DFT results

crystal  symmetry  theory  result
Fr₃IF₂  Immm  r2SCAN+rVV10  electric field gradient Vzz at I 1.51 ×10²¹ V/m²; asymmetry parameter of the electric field gradient at I 0.64; unsigned quadrupole coupling constant (QCC) of I 25.2 MHz; I NQR frequency ν_NQR (highest line) 7.08 MHz; electric field gradient Vzz at F -0.30 ×10²¹ V/m²; asymmetry parameter of the electric field gradient at F 0.70
Cs₃PaSe₄  Cmmm  r2SCAN+rVV10  formation energy -1.5 eV per atom
GaMo3S6  Imm2  r2SCAN shifted to the HSE06 gap  refractive index for 589 nm light polarised parallel to the a-axis 3.97; refractive index n along [010] at λ = 589 nm 4.06; RI at 589 nm (along c) 3.94
Ag₂Po  P2₁/c  r2SCAN  average net Bader charge per Ag atom 0.09 e; average net Bader charge per Po atom -0.18 e
V₃O₅F  Pmn2₁  r2SCAN+U  elastic shear modulus 92.7 GPa; modulus of elasticity 239 GPa; Poisson's ratio ν 0.29; calculated density 4.53 g cm⁻³; bulk modulus under hydrostatic loading 185 GPa; universal elastic anisotropy (AU) 0.67
Pt₂As₂O₇  Fd3̄m  r2SCAN with spin–orbit coupling  r2SCAN-calculated gap including spin-orbit effects 0.97 eV
La₂SeF₄  P4₂/mnm  r2SCAN  theoretical band gap Eg 3.7 eV
C₁₃H₁₀Br₂FNO  P1̄  r2SCAN+rVV10  energy above the ground-state hull 250 meV per atom; E_coh per atom 4.99 eV per atom; calculated density 1.90 g cm⁻³
YPd₃Zn₂  P6₃/mmc  r2SCAN  plasma frequency 5.22 eV; root mean square (RMS) electron velocity on the Fermi surface 6.30 ×10⁵ m/s; electrical resistivity times electron MFP 12.3 ×10⁻¹⁶ Ω m²; minimum unscreened plasma frequency 4.64 eV; largest principal value of ωp 5.49 eV; figure of merit ρλ along the optimal transport axis 10.8 ×10⁻¹⁶ Ω m²
CoGa₂IrO₈  Cmmm  r2SCAN+U  plasma frequency 1.16 eV; root mean square (RMS) electron velocity on the Fermi surface 1.40 ×10⁵ m/s; electrical resistivity times electron MFP 54.6 ×10⁻¹⁶ Ω m²; minimum unscreened plasma frequency 0.81 eV; largest principal value of ωp 1.45 eV; figure of merit ρλ along the optimal transport axis 39.2 ×10⁻¹⁶ Ω m²
W₆Mo₃Cr  P2₁/m  r2SCAN  ρλ product along the least favorable axis 10.3 ×10⁻¹⁶ Ω m²
Fe6CoRh5  Immm  r2SCAN  plasma frequency 5.04 eV; root mean square (RMS) electron velocity on the Fermi surface 4.01 ×10⁵ m/s; electrical resistivity times electron MFP 11.3 ×10⁻¹⁶ Ω m²; minimum unscreened plasma frequency 4.91 eV; largest principal value of ωp 5.19 eV; figure of merit ρλ along the optimal transport axis 10.0 ×10⁻¹⁶ Ω m²